isolated Kr⁰–I⁰ atom pair, lowest state identified, spin-unrestricted SCF by scalar-relativistic LDA (remark: unlike r2SCAN's) -> net unpaired electron count at an internuclear distance of 0.5 Å 3
isolated Sn⁰–Hf⁰ atom pair, lowest state identified, spin-unrestricted SCF by scalar-relativistic ωB97M-V (remark: unlike r2SCAN's) -> net unpaired electron count at an internuclear distance of 1.5 Å 0.00, net unpaired electron count at an internuclear distance of 2.4 Å 2
isolated Hf⁰–Re⁰ atom pair, lowest state identified, spin-unrestricted SCF by scalar-relativistic PBE0 (remark: unlike r2SCAN's) -> net unpaired electron count at an internuclear distance of 0.45 Å 3, net unpaired electron count at an internuclear distance of 0.5 Å 3
isolated Be⁰–S⁰ atom pair, lowest state identified, spin-unrestricted SCF by scalar-relativistic ωB97M-V (remark: unlike r2SCAN's) -> net unpaired electron count at an internuclear distance of 0.07 Å 0.00